Compound	Space group	System	Theory	Remark	Result
L12 SnPt3	-	lithium substitutional on tin, substitution level 1/8	DFT-HSE06	-	substitution energy 0.41 eV
(10-10)-oriented Bi2PtNi surface	P-3m1	11.1 Å thick	mBEEF	-	work function 4.35 eV
(100)-oriented PdMnSrAs2 surface	I-4m2	6.2 Å thick	DFT-PBEsol	-	density of states within about 0.2 eV of the Fermi level 0.625 states/eV per atom; spin polarisation near the Fermi level -28.03 %; largest spin moment on one atom 2.940 μB
(010)-oriented anticotunnite Mg2Si surface	-	8.3 Å thick	DFT (LDA)	-	work function 3.88 eV
SnThRb2S4	P2/m	neutral missing tin atom, pure-element reservoirs, 32-atom supercell	DFT-PBEsol	-	defect formation energy 2.05 eV
(010)-oriented AlCdCuS3 surface	Cm	7.6 Å thick	HISS	-	computed smallest direct gap 3.264 eV
MoRu5Co	P3m1	-	N12	doubtful: the run may have ended in a false, metastable or unconverged electronic or spin state	density of states within about 0.4 eV of the Fermi level 1.074 states/eV per atom; largest spin moment on one atom 0.000 μB
(10-10)-oriented In2AuNi surface	P-3m1	14.4 Å thick	DFT-PBEsol	-	density of states within about 0.2 eV of the Fermi level 0.423 states/eV per atom
K2AlGaSe4	C2	-	DFT-r2SCAN	-	volume 30.2 Å³/atom
(110)-oriented triclinic WCuO4 surface	-	10.3 Å thick	DFT-r2SCAN	not the ground state; doubtful: two programs disagree under PBEsol	net moment 0.17 μB/atom
FeSr4SbO8	Cmmm	-	B3PW91	not the ground state	computed widest gap near the Fermi level 3.126 eV; computed gap between filled and empty levels 3.126 eV; largest spin moment on one atom 4.153 μB
Hf5C4O	C2/m	boron substitutional on carbon (site 1 of 2), substitution level 1/12	PET-OMAD-S (machine-learned potential)	-	substitution energy 1.11 eV
MoW2N3	P-6m2	-	DFT-PBEsol	-	density of states within about 0.4 eV of the Fermi level 0.522 states/eV per atom
Au4MgBa2Ge3	C222	arsenic substitutional on germanium (5-fold site), substitution level 1/9	DFT-PBEsol	-	density of states within about 0.4 eV of the Fermi level 0.416 states/eV per atom
ordered Zr0.5Ti0.5Se0.5Te1.5	Pm	iron substitutional on titanium, Fe doping level: 12.5%	r²SCAN+rVV10	-	density of states within about 0.4 eV of the Fermi level 0.343 states/eV per atom; spin polarisation near the Fermi level 0.43 %; net spin moment of the cell 4.592 μB; largest spin moment on one atom 3.619 μB
Cu3Ag7	P4/mmm	-	DFT-PBEsol	-	volume 15.1 Å³/atom